First-principles data

Task: estimate the r²SCAN molecular dynamics result for the recoil ejection of Br from the surface of initially bare monoclinic HfO2(-111), then modified (O replaced by 2 Br: 0.8 per nm²) (kick along the outward normal to the Br atom, which has 2 Br-Hf bonds to the surface and lies 0.20 Å below the highest atom, 1.31 nm² cell at 0 K) (remark: not checked against measurements).
Answer: estimated asymptotic outward kinetic energy of Br for an initial recoil energy of 6.204 eV 0.36 eV and estimated asymptotic outward kinetic energy of Br for an initial recoil energy of 7.517 eV 1.75 eV